formula	symmetry	system	functional	calculated band gap [eV]
ZnRe2O8 (zinc perrhenate)	P-3m1	two-dimensional structure, 2 layers thick	HSE03	5.13
SnBe2SiAs4	I-4	-	PBEsol0	1.89
Cu3Ni7	C2/m	(110) facet, film thickness 10.1 Å	DFT (PBEsol)	0.00
NiCu3Te2Se2	Cmm2	-	HSEsol	0.00
Mg3HgSe4	P-43m	-	LDA (VWN)	1.20
PbNb4Ta4	Imm2	-	AM05	0.00
Zn2HgS3	-	film, in (11-20) orientation,, about 8 Å thick, orientation given in the ordered crystal's axes, with selenium in place of the outermost sulfur	hybrid DFT (HSE06)	2.65
NbRhCuIn	F-43m	(110) surface, 11.1 Å film	HISS	0.00